We ran DFT-r2SCAN on CoPd (R-3m, No. 166) and found that its frozen-geometry energy gain of ferromagnetic over antiparallel order is 100.6 meV per magnetic atom, its Δ(E_↑↓ − E_↑↑) per 1% increase in cell volume is -4.50 meV per magnetic atom, its relative volume excess of the ferromagnetic state over the antiparallel spin state is -1.43 % and its ratio of local moment magnitudes in the ferromagnetic state to those in the antiferromagnetic state is 1.12.
We ran DFT-r2SCAN on Zr2Re3Fe (R-3m, No. 166) and found that its frozen-geometry energy gain of ferromagnetic over antiparallel order is 25.7 meV per magnetic atom, its Δ(E_↑↓ − E_↑↑) per 1% increase in cell volume is 0.75 meV per magnetic atom, its relative volume excess of the ferromagnetic state over the antiparallel spin state is 0.05 % and its ratio of local moment magnitudes in the ferromagnetic state to those in the antiferromagnetic state is 1.08.
We ran r2SCAN+rVV10 on FeI3 (P63/mcm) and found that its frozen-geometry energy gain of ferromagnetic over antiparallel order is -45.5 meV per magnetic atom, its Δ(E_↑↓ − E_↑↑) per 1% increase in cell volume is 2.30 meV per magnetic atom, its relative volume excess of the ferromagnetic state over the antiparallel spin state is 1.87 %, its ratio of local moment magnitudes in the ferromagnetic state to those in the antiferromagnetic state is 1.01, its fraction of the energy advantage of antiparallel over parallel spins lost on a 1% increase in volume is 5.1 % and its E(FM) − E(AFM) with both orders on one fixed structure is 45 meV per magnetic atom.
We ran r2SCAN+rVV10 on vanadium(III) oxychloride (Pmmn, No. 59) and found that its frozen-geometry energy gain of ferromagnetic over antiparallel order is -23.9 meV per magnetic atom, its Δ(E_↑↓ − E_↑↑) per 1% increase in cell volume is 0.65 meV per magnetic atom, its relative volume excess of the ferromagnetic state over the antiparallel spin state is 0.66 %, its ratio of local moment magnitudes in the ferromagnetic state to those in the antiferromagnetic state is 1.02, its absolute change in the FM–AFM energy difference for a 1% volume increase is 0.65 meV per magnetic atom and its abs(ΔV/V) required for degeneracy of the parallel and antiparallel spin configurations is 29.4 %.
We ran r2SCAN+U on FeCrO3 (R-3, No. 148) and found that its frozen-geometry energy gain of ferromagnetic over antiparallel order is -155.5 meV per magnetic atom, its Δ(E_↑↓ − E_↑↑) per 1% increase in cell volume is 5.76 meV per magnetic atom, its relative volume excess of the ferromagnetic state over the antiparallel spin state is 1.59 %, its ratio of local moment magnitudes in the ferromagnetic state to those in the antiferromagnetic state is 1.03, its absolute change in the FM–AFM energy difference for a 1% volume increase is 5.76 meV per magnetic atom and its abs(ΔV/V) required for degeneracy of the parallel and antiparallel spin configurations is 24.9 %.
We ran r2SCAN+U on cobalt trifluoride (C2/c, No. 15) and found that its frozen-geometry energy gain of ferromagnetic over antiparallel order is -140.0 meV per magnetic atom, its Δ(E_↑↓ − E_↑↑) per 1% increase in cell volume is -2.91 meV per magnetic atom, its relative volume excess of the ferromagnetic state over the antiparallel spin state is -3.34 % and its ratio of local moment magnitudes in the ferromagnetic state to those in the antiferromagnetic state is 1.02.
When Co2CrTaO6 (R3, No. 146) is calculated with r2SCAN+U, the frozen-geometry energy gain of ferromagnetic over antiparallel order is -28.8 meV per magnetic atom, the Δ(E_↑↓ − E_↑↑) per 1% increase in cell volume is 1.51 meV per magnetic atom, the relative volume excess of the ferromagnetic state over the antiparallel spin state is 0.32 % and the ratio of local moment magnitudes in the ferromagnetic state to those in the antiferromagnetic state is 1.01.
When ScMnBe4 (P6_3mc, No. 186) is calculated with DFT-r2SCAN, the frozen-geometry energy gain of ferromagnetic over antiparallel order is -79.7 meV per magnetic atom, the Δ(E_↑↓ − E_↑↑) per 1% increase in cell volume is -7.27 meV per magnetic atom, the ratio of local moment magnitudes in the ferromagnetic state to those in the antiferromagnetic state is 0.99 and the relative volume excess of the ferromagnetic state over the antiparallel spin state is -1.68 %.